Simulation summary

cubic indium phosphide [F-43m], gallium-for-phosphorus substitution (GaP), charge +3, spin 1/2, about Cs symmetry, nucleus: Ga with 1 P at 2.67 Å and 3 In at 2.78 to 3.02 Å, part of the defect and with the most spin by HSE06 (remark: this charge is never the stable one) -> N↑ − N↓ in the atom's Voronoi cell 0.284 electrons, PAW-sphere s spin population of the atom -0.012 electrons, p-orbital spin population in the atom's PAW sphere 0.205 electrons, d contribution to the site's PAW-sphere spin magnetisation 0.009 electrons
hydroxylated α-cristobalite SiO2(101) with 4.9 single silanols per nm², reaction O-WCl4* + ZnEt2 → O-WEtCl3* + ZnEtCl (ligand swap with a co-reactant; following O-H* + WCl5 → O-WCl4* + HCl; the grafted W is bonded to one O and one OH of the surface), in-plane supercell area 1.63 nm² by RPBE//r2SCAN+rVV10 (remark: not checked against measurements) -> ΔE_ads before reaction (negative if bound) 0.46 eV, reaction energy after desorption of the gaseous product, relative to the separated reactants -0.97 eV, energy of reaction from isolated reactants to isolated products, at the best site identified -0.62 eV, reaction energy excluding product desorption (separated reactants to adsorbed products) -0.25 eV, E_des (product) -0.73 eV
monoclinic zirconia, gallium-nitrogen pair (GaZr–NO), charge state +2, at the O site coordinated by 3 Zr at 2.05–2.16 Å by r2SCAN (remark: such values missed their lab check) -> initial-state O 1s core-level binding energy shift relative to the pristine crystal for an atom 1.9 Å from the defect center 1.83 eV, initial-state O 1s core-level binding energy shift relative to the pristine crystal for an atom 2.0 Å from the defect center 2.18 eV, initial-state chemical shift of the O 1s binding energy with respect to the defect-free host, averaged over 2 atoms located 2.5 Å from the center of the defect 0.43 eV, initial-state chemical shift of the O 1s binding energy with respect to the defect-free host, averaged over 2 atoms located 2.9 Å from the center of the defect 0.47 eV, initial-state chemical shift of the O 1s binding energy with respect to the defect-free host, averaged over 2 atoms located 3.1 Å from the center of the defect 0.46 eV, O 1s BE shift vs. the defect-free crystal in the initial-state approximation (single atom 3.4 Å from the defect centre, 3rd highest in value of 3 environments at this distance) 0.32 eV
gaseous MnCp(CO)2(PH3), name: dicarbonyl(cyclopentadienyl)(phosphine)manganese by ωB97M-V//ωB97X-D3(BJ) -> change in cation energy upon geometry optimization from the neutral structure -0.41 eV
thermal atomic layer deposition of rhodium from Rh(cod)Cp and O3 on the Rh(100) surface, doses: 10 Pa for 2 s then 100 Pa for 10 s, with 5 s purges, cod: 1,5-cyclooctadiene by a mean-field microkinetic model on rev-vdW-DF2 (worse than guessing on published processes) (remark: this model missed its lab check; the model has no sink for the precursor's carbon, so any that stays limits growth; saturation is unsure, as dense layers rebuild the surface; self-limited growth) -> net GPC (Rh, 200 °C) 1.5 atoms/nm², net GPC (Rh, 300 °C) 1.5 atoms/nm², net GPC (Rh, 400 °C) 1.1 atoms/nm²
anatase (titanium dioxide), missing titanium atom (VTi), M_tot = 2 μ_B at q = 0, M_tot = 1 μ_B at q = -1, metastable state at q = 0 by DD-r2SCAN (remark: one charge is never the lowest (negative U); the host also self-traps holes; such values missed their lab check) -> vertical excitation energy from the VBM to the defect level, initial charge state 0 3.41 eV
CH3NH* fragmentation step giving CH3* + NH* on an Pt(111) slab by optB88-vdW//rev-vdW-DF2 (remark: not checked against measurements) -> energy change of the surface reaction, each species adsorbed on its own -0.21 eV
near-interface Ga dangling bond (three N neighbours) with an extra O, Al2O3 on Al0.25Ga0.75N(0001), in the Al0.25Ga0.75N, 0.8 Å away from interface 1 with Al2O3, gallium face (0001) by HISS (remark: one site in one model; the site was built around H, so may be tight; a lower structure may be missing; the passivant also bonds to other atoms; not checked against measurements) -> E_bind of O (isolated-atom reference, positive = stable against loss of the atom), same charge +1 with and without the atom 1.89 eV, E_bind of O (isolated-atom reference, positive = stable against loss of the atom), same charge 0 with and without the atom 4.05 eV, E_bind of O (isolated-atom reference, positive = stable against loss of the atom), same charge -1 with and without the atom 6.60 eV, Eb vs. free O atom (EF = EV of Al0.25Ga0.75N, positive when bound) 1.89 eV, Eb vs. free O atom (EF = Ev + Eg/2 in Al0.25Ga0.75N, > 0 if bound) 3.73 eV, BE w.r.t. free O atom (positive = bound, EF at Al0.25Ga0.75N CB edge) 6.60 eV